Calculated properties

We ran PBEsol on HSE06 geometries on copper at the silicon position in quartz (SiO2) (space group P3_221) (charge -2, spin 1/2, about C2 symmetry, nucleus: Si with 4 O at 1.56 to 1.65 Å, 3.12 Å from the atom with the most spin, mean of 2 alike) and found that its spin density integrated over the atom's Voronoi cell is 0.005 electrons.

We ran DD-PBE0 on HSE06 geometries on interstitial Fe in monoclinic HfO2 (space group P21/c) (charge +3, spin 3/2, about Ci symmetry, nucleus: Hf with 7 O at 2.02 to 2.24 Å and 1 Fe at 2.59 Å, 2.59 Å from the atom with the most spin, mean of 2 alike) and found that its spin density integrated over the atom's Voronoi cell is -0.006 electrons.

We ran DD-PBE0 on HSE06 geometries on the zinc-arsenic pair (Zn_Si–As_Si) in c-Si (charge 0, spin 1/2, about Cs symmetry, nucleus: Si with 4 Si at 2.36 to 2.37 Å, 3.83 Å from the atom with the most spin, mean of 2 alike) and found that its spin density integrated over the atom's Voronoi cell is 0.029 electrons.

When a silicon–carbon divacancy (V_Si–V_C) in 4H-SiC (space group P6_3mc) (4H polytype, charge -1, spin 1/2, on the quasi-cubic site of C and the quasi-cubic site of Si, about Cs symmetry, nucleus: Si with 4 C at 1.84 to 1.90 Å, 1.84 Å from the atom with the most spin) is calculated with PBEsol on HSE06 geometries (remark: a mean over unlike nuclei or directions), the spin density integrated over the atom's Voronoi cell is 0.013 electrons.

We ran HSE06 on a vacancy of Ge next to a vacancy of Si in zinc-blende SiGe (space group F-43m) (an ordered alloy, charge -1, spin 1/2, about C1 symmetry, nucleus: Ge with 3 Si at 2.41 to 2.49 Å, 3.61 Å from the atom with the most spin) (remark: the ground state is unsure; sensitive to the k-mesh) and found that its spin density integrated over the atom's Voronoi cell is 0.150 electrons, its Ns↑ − Ns↓ in the atom's PAW sphere is 0.034 electrons, its site-projected net spin of p character (PAW sphere) is 0.060 electrons and its d-projected spin magnetization within the atom's PAW sphere is 0.001 electrons.

We ran HSE06 on Ti on Si's site in beta-Si3N4 (space group P63/m) (charge -1, spin 1/2, about Cs symmetry, nucleus: Ti with 4 N at 1.93 to 1.99 Å, part of the defect and with the most spin) and found that its spin density integrated over the atom's Voronoi cell is 0.843 electrons, its Ns↑ − Ns↓ in the atom's PAW sphere is 0.007 electrons, its site-projected net spin of p character (PAW sphere) is 0.007 electrons and its d-projected spin magnetization within the atom's PAW sphere is 0.803 electrons.